{"formula": "bixbyite In2O3", "sg": "Ia-3, cubic", "case": "O–Si defect pair (O_i–Si_In), in its lowest form at each charge", "xc": "HSE", "remark": "the supercell may bias an open shell's anisotropy; not checked against measurements", "lowest principal elastic dipole moment at charge +2 and E_F = E_v (positive sign: defect expands the lattice) [eV]": -9.5, "middle eigenvalue of the elastic dipole tensor, charge state +2, E_F at the valence band maximum (positive for lattice expansion) [eV]": -3.0, "P_max(q = +2, E_F = E_VBM), largest eigenvalue of the elastic dipole tensor (positive = expansion) [eV]": 5.0}
{"formula": "monoclinic HfO2", "sg": "P21/c", "case": "Ti on Hf's site next to interstitial F, in its lowest form at each charge", "xc": "DD-r2SCAN", "remark": "the pair may not be bound; the supercell may bias an open shell's anisotropy; not checked against measurements", "lowest principal elastic dipole moment at charge -3 and E_F = E_v (positive sign: defect expands the lattice) [eV]": 2.5, "middle eigenvalue of the elastic dipole tensor, charge state -3, E_F at the valence band maximum (positive for lattice expansion) [eV]": 10.6, "P_max(q = -3, E_F = E_VBM), largest eigenvalue of the elastic dipole tensor (positive = expansion) [eV]": 16.8}
{"formula": "zircon-type HfO4Si", "case": "vacancy–P defect pair (V_O–P_Si), in its lowest form at each charge", "xc": "HSE", "remark": "not checked against measurements", "lowest principal elastic dipole moment at charge -1 and E_F = E_v (positive sign: defect expands the lattice) [eV]": 1.4, "middle eigenvalue of the elastic dipole tensor, charge state -1, E_F at the valence band maximum (positive for lattice expansion) [eV]": 1.6, "P_max(q = -1, E_F = E_VBM), largest eigenvalue of the elastic dipole tensor (positive = expansion) [eV]": 5.0}
{"formula": "C54 TiSi2", "sg": "Fddd", "case": "P on Ti's site", "xc": "RPBE", "remark": "not checked against measurements", "lowest eigenvalue of the elastic dipole tensor (positive for lattice expansion) [eV]": -3.7, "middle principal value of the elastic dipole tensor P_ij (positive = expands the crystal) [eV]": 6.6, "P_1 (elastic dipole principal values ordered P_1 ≥ P_2 ≥ P_3, positive for dilatation of the crystal) [eV]": 8.2}
{"formula": "Si", "case": "Te–B defect pair (Te_Si–B_Si), in its lowest form at each charge", "xc": "DD-r2SCAN", "lowest principal elastic dipole moment at charge +1 and E_F = E_v (positive sign: defect expands the lattice) [eV]": -2.8, "middle eigenvalue of the elastic dipole tensor, charge state +1, E_F at the valence band maximum (positive for lattice expansion) [eV]": -2.8, "P_max(q = +1, E_F = E_VBM), largest eigenvalue of the elastic dipole tensor (positive = expansion) [eV]": -0.7}
{"formula": "theta-Al2O3", "case": "oxygen–aluminum divacancy (V_O–V_Al), in its lowest form at each charge", "xc": "HSE", "remark": "not checked against measurements", "lowest principal elastic dipole moment at charge -1 and E_F = E_v (positive sign: defect expands the lattice) [eV]": -15.6, "middle eigenvalue of the elastic dipole tensor, charge state -1, E_F at the valence band maximum (positive for lattice expansion) [eV]": -0.2, "P_max(q = -1, E_F = E_VBM), largest eigenvalue of the elastic dipole tensor (positive = expansion) [eV]": 7.1}
{"formula": "Ru", "case": "substitutional Ti dopant (Ti_Ru)", "xc": "r²SCAN", "remark": "the same calculation in PBEsol missed its lab check", "lowest eigenvalue of the elastic dipole tensor (positive for lattice expansion) [eV]": 3.1, "middle principal value of the elastic dipole tensor P_ij (positive = expands the crystal) [eV]": 3.1, "P_1 (elastic dipole principal values ordered P_1 ≥ P_2 ≥ P_3, positive for dilatation of the crystal) [eV]": 5.5}
{"formula": "HfO4Zr", "sg": "Pc, monoclinic", "case": "C substitutional on O (C_O), an ordered alloy, in its lowest form at each charge", "xc": "HSE", "remark": "the supercell may bias an open shell's anisotropy; not checked against measurements", "lowest principal elastic dipole moment at charge +3 and E_F = E_v (positive sign: defect expands the lattice) [eV]": 6.3, "middle eigenvalue of the elastic dipole tensor, charge state +3, E_F at the valence band maximum (positive for lattice expansion) [eV]": 8.9, "P_max(q = +3, E_F = E_VBM), largest eigenvalue of the elastic dipole tensor (positive = expansion) [eV]": 15.9}
{"formula": "monoclinic O2Zr", "sg": "P2_1/c, monoclinic", "case": "Ru substitutional on Zr (Ru_Zr), in its lowest form at each charge", "xc": "r²SCAN", "remark": "the supercell may bias an open shell's anisotropy; not checked against measurements", "lowest principal elastic dipole moment at charge -1 and E_F = E_v (positive sign: defect expands the lattice) [eV]": -6.4, "middle eigenvalue of the elastic dipole tensor, charge state -1, E_F at the valence band maximum (positive for lattice expansion) [eV]": -0.6, "P_max(q = -1, E_F = E_VBM), largest eigenvalue of the elastic dipole tensor (positive = expansion) [eV]": 3.2}
{"formula": "4H-SiC", "sg": "P63mc", "case": "Se on Si's site next to a vacancy of Si, in the lowest form on its migration path", "xc": "HSE", "remark": "a rival form or path lies close; not checked against measurements", "lowest principal elastic dipole moment at charge -2 and E_F = E_v (positive sign: defect expands the lattice) [eV]": -7.8, "middle eigenvalue of the elastic dipole tensor, charge state -2, E_F at the valence band maximum (positive for lattice expansion) [eV]": 2.5, "P_max(q = -2, E_F = E_VBM), largest eigenvalue of the elastic dipole tensor (positive = expansion) [eV]": 9.8}
{"formula": "GaN", "case": "O–Ge defect pair (O_N–Ge_Ga), in its lowest form at each charge", "xc": "DD-r2SCAN", "remark": "the pair may not be bound; not checked against measurements", "lowest principal elastic dipole moment at charge +2 and E_F = E_v (positive sign: defect expands the lattice) [eV]": -2.9, "middle eigenvalue of the elastic dipole tensor, charge state +2, E_F at the valence band maximum (positive for lattice expansion) [eV]": 3.5, "P_max(q = +2, E_F = E_VBM), largest eigenvalue of the elastic dipole tensor (positive = expansion) [eV]": 3.5}
{"formula": "Ir", "case": "Ru–vacancy pair (V_Ir–Ru_Ir), in the lowest form on its migration path", "xc": "GGA-PBEsol", "remark": "a rival form or path lies close; this method missed its lab check", "lowest eigenvalue of the elastic dipole tensor (positive for lattice expansion) [eV]": -14.7, "middle principal value of the elastic dipole tensor P_ij (positive = expands the crystal) [eV]": -14.7, "P_1 (elastic dipole principal values ordered P_1 ≥ P_2 ≥ P_3, positive for dilatation of the crystal) [eV]": -14.6}